Computed values

According to DLPNO-CCSD(T)/CBS//B3LYP-D4 plus ωB97M-V/SMD solvation, acid hydrolysis of the Si–O bond in the SiO$_2$ cluster model Si(OH)$_3$-OSiH$_3$ by aqueous H$_3$O⁺ (1 further explicit water, etchant at 1 mol/L, associative path) (remark: this method missed its lab check; in ωB97M-V/SMD it lies below a neighboring minimum, so is no barrier from that side; with so few waters the separated reactants lie too high, so the etchant seems too reactive) has a Gibbs energy of the first transition state relative to the separated reactants (Si-O forms and H transfer, 25 °C) of 75.1 kJ/mol and a Gibbs energy of the second transition state relative to the separated reactants (Si-O breaks and H transfer, 25 °C) of 79.4 kJ/mol. At the DFT-r2SCAN level, a Zn atom (bonded to 4 O; 3.16 Å from the defect) at an O vacancy holding one H (charge -1; as H on metal; the missing O was bonded to 1 In, 1 Ga and 1 Zn; nearest metals In at 1.5 Å, Ga at 1.7 Å, Zn at 1.9 Å, Zn at 3.4 Å and Zn at 3.4 Å) in low-density a-InGaZnO$_4$ (ρ = 5.24 g/cm³) (remark: such values missed their lab check; a learned potential made the glass; metals trap two of the electrons, and in HSE06 such forms are almost never as stable as charge +1) shows a quadrupole coupling C_Q of ⁶⁷Zn of -16.7 MHz and a field-gradient asymmetry η of 0.66. At the ωB97X-D3(BJ) level, the gas-phase reaction HCl + Si(OCH3)(OSiH3)3 → Si(OH)(OSiH3)3 + CH3Cl (second reactant: a molecular model of a methoxy group; surface modeled: silica) shows a reaction entropy at 298 K and 1 bar of 13.8 J/(mol K) and a zero-point contribution to the reaction enthalpy of 6.2 kJ/mol. At the transition-state theory on rev-vdW-DF2//r2SCAN+rVV10 level, the reaction RuO4 → RuO3* + O* at a full inhibitor layer of butylamine (bound by BuNH2 → C4H10N* + ½ H2; 6.1 per nm²) on Cu (111), bare (supercell area 1.48 nm², p$_{gas}$ = 10 Pa) (remark: not checked against measurements; from a constrained structure, not a true saddle; the adsorbed precursor is ionized, so this holds only at about one per cell; the rate leaves out the wait in a deeper state, so may be far too fast; the top may be a constrained point on the way into the layer; with estimated vibrations) shows a log10 of the rate constant of the reaction from the adsorbed state in s⁻¹ (250 °C) of -5.5. At the r2SCAN+rVV10 level, the reaction O-H* + MoOCl4 → O-MoOCl3* + HCl on model SiOCH: methylated a-SiO$_2$, 2.8 Si-CH$_3$ nm⁻², 1.4 OH nm⁻² (simulation cell cross-section 1.45 nm²) (remark: one patch of a glass that a learned potential made; the slab may have a lower form) shows a Bader charge of the reacting O atom at the transition state of -1.40 e, a Bader charge of the reacting H atom at the transition state of 0.53 e, a Bader charge of the reacting Mo atom at the transition state of 2.50 e and a Bader charge of the reacting Cl atom at the transition state of -0.58 e. According to scalar-relativistic r2SCAN, a single gas-phase pair of neutral S and Re atoms (lowest-energy electronic solution found) has a highest occupied orbital energy (0.6 Å apart) of -5.06 eV, a highest occupied orbital energy (0.7 Å apart) of -5.31 eV, a highest occupied orbital energy (0.8 Å apart) of -5.08 eV, a highest occupied orbital energy (0.9 Å apart) of -4.21 eV, a highest occupied orbital energy (1 Å apart) of -3.74 eV and a highest occupied orbital energy (1.1 Å apart) of -4.47 eV. At the HSE06-D3(BJ)//r2SCAN+rVV10 level, the reaction Al* + 3 F* + H(Me2amd)(g) → Al vacancy + AlF2(Me2amd)(g) + HF(g) (Me2amd = N,N'-dimethylacetamidinate) at a top Al atom (originally bonded to 5 F) on amorphous AlF3 (1.39 nm² cell) (remark: r2SCAN+rVV10 missed its lab check on which materials etch; one site of one small amorphous model) shows an overall reaction energy per atom removed of 3.45 eV. At the r2SCAN+rVV10 level, O$_3$ on the hydroxylated ($\bar{1}$11) facet of monoclinic-phase HfO$_2$ bearing both terminal (2.3 nm⁻²) and bridging (2.3 nm⁻²) OH (molecularly adsorbed at 0.76 per nm²) (remark: not checked against measurements) shows an adsorption energy (negative if bound) of -0.97 eV.